Simulation summary

Calculations on GaIn<sub>2</sub>Sc<sub>2</sub>N<sub>5</sub>(010) surface (Immm, No. 71) (4.6 Å thick) with GGA-PBEsol yield a valence band maximum below the vacuum level of 4.30 eV.
With AM05, we obtain for a neutral germanium antisite on the tellurium site (Ge<sub>Te</sub>) in Sc<sub>10</sub>Ge<sub>3</sub>Te<sub>3</sub> (P-62m, No. 189) (32-atom simulation cell) a density of states within about 0.4 eV of the Fermi energy of 0.823 states/eV per atom.
Calculations on substitutional phosphorus on the carbon site (P<sub>C</sub>) (site 2 of 4) in ordered Si<sub>1.5</sub>Sn<sub>0.5</sub>C (P3m1, No. 156) (site fraction 1/12) with optPBE-vdW (remark: doubtful: it includes the strain energy of another functional's geometry) yield a substitution energy of -1.33 eV.
Calculations on AgCd2AlS4 (I-42m) with HSE06 yield a mean atomic volume of 23.4 Å3/atom.